{"formula": "Ir_Ta substitutional defect in amorphous TaN", "case": "avg. over sites", "xc": "r2SCAN meta-GGA", "remark": "not checked against measurements; a learned potential made the glass", "substitution energy with bulk Ir and bulk Ta as reference states [eV]": 2.74}
{"formula": "Nb in place of one Sc atom 0.2 Å below the Al/Sc-terminated Al3Sc(111) surface", "xc": "rev-vdW-DF2", "remark": "this method missed its lab check on pure metals; run without spin, though it may be magnetic", "reaction energy ΔE for host + Nb(s) → Nb-substituted host + Sc(s) [eV]": 0.26, "E_seg (vs. equivalent site 4.9 Å deep, negative when this site is preferred) [eV]": -0.34}